| crystal | symmetry | method | result |
|---|---|---|---|
| CaNiPtO₄ | Imma | r²SCAN+U | abs(CQ) for Ni 25.4 MHz; highest nuclear quadrupole resonance frequency of nickel 12.7 MHz |
| Sr₂CrAmO₆ | P2₁/c | r²SCAN+U | abs(CQ) for Cr 2.12 MHz; highest nuclear quadrupole resonance frequency of chromium 1.10 MHz |
| C₃H₁₀ClNO₃ | P2₁2₁2₁ | r²SCAN+rVV10 | abs(CQ) for Cl 3.09 MHz; highest nuclear quadrupole resonance frequency of chlorine 1.71 MHz |
| MnFe₃Al₂ | Cmmm | r2SCAN | abs(CQ) for Al 3.33 MHz; highest nuclear quadrupole resonance frequency of aluminum 0.998 MHz |
| La₂Pd₂Al | P4/mbm | r2SCAN | abs(CQ) for Pd 207 MHz; highest nuclear quadrupole resonance frequency of palladium 56.7 MHz; electric field gradient (EFG) Vzz at aluminum nuclei 1.03 ×10²¹ V/m²; EFG asymmetry parameter η at the Al site 0.00; abs(CQ) for Al 3.65 MHz; highest nuclear quadrupole resonance frequency of aluminum 1.10 MHz |
| K2Mg(CO3)2 | R-3m | r2SCAN | abs(CQ) for Mg 2.65 MHz; highest nuclear quadrupole resonance frequency of magnesium 0.796 MHz; electric field gradient (EFG) Vzz at carbon nuclei 3.06 ×10²¹ V/m²; EFG asymmetry parameter η at the C site 0.00; electric field gradient (EFG) Vzz at oxygen nuclei -13.2 ×10²¹ V/m²; EFG asymmetry parameter η at the O site 0.96 |
| LiSr₂PuO₆ | P2₁/c | r²SCAN+U | abs(CQ) for Sr 30.0 MHz; highest nuclear quadrupole resonance frequency of strontium 4.85 MHz |
| Hf₃Rh₂CuGaAl₂ | Amm2 | r2SCAN | abs(CQ) for Al 5.97 MHz; highest nuclear quadrupole resonance frequency of aluminum 1.59 MHz |
| Ba₂InBiP | P2₁/m | r²SCAN+rVV10 | abs(CQ) for Bi 418 MHz; highest nuclear quadrupole resonance frequency of bismuth 68.4 MHz; electric field gradient (EFG) Vzz at phosphorus nuclei 6.08 ×10²¹ V/m²; EFG asymmetry parameter η at the P site 0.44 |
| VPd₉Al₂ | P4/mmm | r2SCAN | abs(CQ) for Al 0.168 MHz; highest nuclear quadrupole resonance frequency of aluminum 0.050 MHz |
| La₂MgRh₂ | Immm | r2SCAN | abs(CQ) for Mg 13.9 MHz; highest nuclear quadrupole resonance frequency of magnesium 3.99 MHz; electric field gradient (EFG) Vzz at rhodium nuclei -9.42 ×10²¹ V/m²; EFG asymmetry parameter η at the Rh site 0.97 |
| HfZrB₄ | Immm | r2SCAN | abs(CQ) for Zr 17.7 MHz; highest nuclear quadrupole resonance frequency of zirconium 5.29 MHz; electric field gradient (EFG) Vzz at boron nuclei 0.09 ×10²¹ V/m²; EFG asymmetry parameter η at the B site 0.13; abs(CQ) for B 0.089 MHz; highest nuclear quadrupole resonance frequency of boron 0.045 MHz |